Computed values

According to DFT-r2SCAN, Y3ScAl4(101) (space group P4/mmm) (top layer a half-occupied layer of Sc, then Al) has a mean tensile surface stress (τ11 + τ22)/2 of 0.9 N/m.
At the DFT-r2SCAN level, Rb2NbF6(10-10) (space group P-3m1) (top layer RbF, then 2 F) shows a mean tensile surface stress (τ11 + τ22)/2 of -0.1 N/m.
According to DFT-r2SCAN, the (11-21) surface of TmIr3B2 (space group P6/mmm) (ending in half a plane of Ir over TmIr2B2) has a mean tensile surface stress (τ11 + τ22)/2 of 4.2 N/m.
At the DFT-r2SCAN level, ReAl6(111) (space group Cmcm) (top layer Al, then Al and 2 Al) shows a mean tensile surface stress (τ11 + τ22)/2 of 1.1 N/m.
At the DFT-r2SCAN level, Li2Pt(11-20) (space group P6/mmm) (top layer a half-occupied layer of Li2Pt, then Li2Pt) shows a mean tensile surface stress (τ11 + τ22)/2 of 0.5 N/m.
At the DFT-r2SCAN level, the (131) surface of Zr6C2O3N (space group C2/m) (ending in Zr6C2O3N over Zr6C2O3N) shows a mean tensile surface stress (τ11 + τ22)/2 of 3.5 N/m.
At the r²SCAN+rVV10 level, the (101) surface of Bi-IV (space group Cmce) (ending in Bi over Bi and Bi) shows a mean tensile surface stress (τ11 + τ22)/2 of 0.5 N/m.
At the DFT-r2SCAN level, Ni5InP(100) (space group P4/mmm) (top layer a half-occupied layer of Ni2In, then Ni3P) shows a mean tensile surface stress (τ11 + τ22)/2 of 1.5 N/m.
At the DFT-r2SCAN level, the (110) surface of PdGe2 (space group Fm-3m) (ending in half a plane of PdGe2 over PdGe2) shows a mean tensile surface stress (τ11 + τ22)/2 of 1.5 N/m.
At the DFT-r2SCAN level, PrRh2P2(101) (space group P4/nmm) (top layer P, then Rh) shows a mean tensile surface stress (τ11 + τ22)/2 of 1.0 N/m.
According to DFT-r2SCAN, MoNi3(100) (space group Pmmn) (top layer MoNi3, then MoNi3) has a mean tensile surface stress (τ11 + τ22)/2 of 2.6 N/m.
According to DFT-r2SCAN, Mg5Ga2(110) (space group Ibam) (top layer Mg, then Ga) has a mean tensile surface stress (τ11 + τ22)/2 of 1.3 N/m.
According to DFT-r2SCAN, β-Ta(110) (space group P-42_1m) (top layer 2 Ta, then 2 Ta and 4 Ta) has a mean tensile surface stress (τ11 + τ22)/2 of 3.1 N/m.
According to r²SCAN+rVV10, Cs2SiAs2(010) (space group Ibam) (top layer Cs, then As) has a mean tensile surface stress (τ11 + τ22)/2 of 0.2 N/m.
According to DFT-r2SCAN, ScAg2In(100) (space group Fm-3m) (top layer a half-occupied layer of Ag, then ScIn) has a mean tensile surface stress (τ11 + τ22)/2 of 1.3 N/m.
According to DFT-r2SCAN, the (110) facet of Ag3(NO3)2(N3) (space group Cmc2_1) (top layer Ag, then O) has a mean tensile surface stress (τ11 + τ22)/2 of 0.2 N/m.
At the r²SCAN+U level, InAlVF6(11-20) (space group P312) (top layer F, then F and F) shows a mean tensile surface stress (τ11 + τ22)/2 of 0.1 N/m.
At the DFT-r2SCAN level, Co5Ni4(110) (space group I4/mmm) (top layer CoNi2, then 3 Co) shows a mean tensile surface stress (τ11 + τ22)/2 of 1.8 N/m.
At the DFT-r2SCAN level, Ni2MnGa(101) (space group I4/mmm) (top layer a half-occupied layer of Mn, then Ni) shows a mean tensile surface stress (τ11 + τ22)/2 of 1.8 N/m.
At the DFT-r2SCAN level, the (0001) surface of IrF3 (space group R-3c) (ending in half a plane of Ir over 3 F) shows a mean tensile surface stress (τ11 + τ22)/2 of 0.0 N/m.
According to r²SCAN+rVV10, CsCl-type BaSe(211) (top layer a half-occupied layer of BaSe, then BaSe) has a mean tensile surface stress (τ11 + τ22)/2 of 1.8 N/m.
At the DFT-r2SCAN level, the (100) surface of YNiPb (space group Pnma) (ending in Y over NiPb) shows a mean tensile surface stress (τ11 + τ22)/2 of 1.0 N/m.
At the DFT-r2SCAN level, δ-FeAl3Si2(001) (space group Pbcn) (top layer a half-occupied layer of Al, then Al and Si) shows a mean tensile surface stress (τ11 + τ22)/2 of 1.6 N/m.
According to r²SCAN+rVV10, SrRhSb(100) (space group P2_1/c) (top layer Sr, then Sb) has a mean tensile surface stress (τ11 + τ22)/2 of 1.4 N/m.
According to DFT-r2SCAN, MnP-type PdSi(001) (top layer Si, then Pd) has a mean tensile surface stress (τ11 + τ22)/2 of -0.5 N/m.